MnCoSb3 (space group Cmmm, no. 65), in the unit cell of MnCoBi3 / optPBE-vdW / density of states within about 0.2 eV of the Fermi level 0.688 states/eV per atom / spin polarisation near the Fermi level -22.96 % / largest spin moment on one atom 3.588 μB
Au2CdGeS4 (space group Pmn21, no. 31), in the unit cell of Ag2CdGeS4 / hybrid DFT (HSE06) / calculated smallest direct gap 2.282 eV / median energy of the optical transitions 5.944 eV